formula, functional, minimum adsorbate–surface C–Ir distance [Å], minimum adsorbate–surface O–Ir distance [Å], "r_max(C–C), adsorbate-internal bonds [Å]", d_C–O of the adsorbed species [Å]
CH2C(O)CHCCHC adsorbed on Ir(111), rev-vdW-DF2, 1.98, 2.07, 1.48, 1.31